{"compound": "rhombohedral CaCdO6TeZn", "space_group": "R3", "method": "DFT (r2SCAN)", "strong-absorption edge at α = 10 × 10⁴ cm⁻¹ [eV]": 4.012, "optical reflectivity at a wavelength of 589 nm [%]": 11.44, "real part of the complex refractive index at 589 nm": 2.022, "k at 589 nm": 0.000, "real part of the complex refractive index at 193 nm": 2.197, "k at 193 nm": 0.426}
{"compound": "monoclinic AlLaO5Ti", "space_group": "C2/c", "system": "keeping the LaAlSiO5 lattice", "method": "hybrid DFT (HSE06)", "strong-absorption edge at α = 10 × 10⁴ cm⁻¹ [eV]": 6.260, "optical reflectivity at a wavelength of 589 nm [%]": 11.25, "real part of the complex refractive index at 589 nm": 2.010, "k at 589 nm": 0.000, "real part of the complex refractive index at 193 nm": 2.755, "k at 193 nm": 0.227}